{"compound": "Sr5Ti2N6", "space_group": "C2/c", "method": "r²SCAN with HSE06 band edges", "p-type pinning level above the valence band edge [eV]": 0.82}
{"compound": "triclinic zinc molybdate", "system": "neutral oxygen monovacancy, Wyckoff 2i, x = 0.26, y = 0.87, z = 0.76, oxygen-rich growth", "method": "r2SCAN meta-GGA", "defect formation energy [eV]": 4.68}
{"compound": "GaxIn1−xTaO4 (x = 0.9)", "space_group": "#13", "system": "disordered solid solution", "method": "r2SCAN meta-GGA", "average Ga–O nearest-neighbor distance [Å]": 1.99, "average In–O nearest-neighbor distance [Å]": 2.13}
{"compound": "rhombohedral double perovskite lanthanum nickel manganite(10-14) surface", "system": "terminated by 2 O, with La2NiMnO2 beneath, from the bulk band edges", "method": "r²SCAN+U", "conduction band minimum below the vacuum level [eV]": 4.22}